Simulation summary

PBEsol gives randomly distributed substitutional Ga on Mo sites in Mo [Im-3m] (concentration of 3.0 per 100 host sites) a shortest distance from Ga to the nearest Ga of 2.75 Å, a shortest distance from Ga to the nearest Mo of 2.70 Å and a shortest distance from Mo to the nearest Mo of 2.64 Å.